CsRb2Tl3F6 (C2/m, monoclinic) | r2SCAN+SOC | VB spin splitting: 0.00 meV | valence-band spin-splitting coefficient α: 0.00 eV Å | spin splitting ΔCB: 0.00 meV | spin-splitting parameter α of the conduction band: 0.00 eV Å
Li5CoH8 (Cmmm, orthorhombic) | r2SCAN+SOC | VB spin splitting: 0.00 meV | valence-band spin-splitting coefficient α: 0.00 eV Å | spin splitting ΔCB: 0.00 meV | spin-splitting parameter α of the conduction band: 0.00 eV Å
NaMgInCl6 (P-31c) | r2SCAN+SOC | VB spin splitting: 0.00 meV | valence-band spin-splitting coefficient α: 0.00 eV Å | spin splitting ΔCB: 0.00 meV | spin-splitting parameter α of the conduction band: 0.00 eV Å
Ba4Zr3O10 (I4/mmm) | r2SCAN+SOC | VB spin splitting: 0.00 meV | valence-band spin-splitting coefficient α: 0.00 eV Å | spin splitting ΔCB: 0.00 meV | spin-splitting parameter α of the conduction band: 0.00 eV Å